compound  symmetry  method  FM stabilisation energy against the most favourable competing order [meV per magnetic atom]
Cu2TiO4  P-1  r²SCAN  -25.6
Ba3Fe2B4C4AsP  Aea2  r²SCAN  -276
In2CrO3  P21/c  r2SCAN+U  -23
BaIr2O5  Imma  r²SCAN  7
Cd4NiO5  R-3m  r2SCAN+U  -2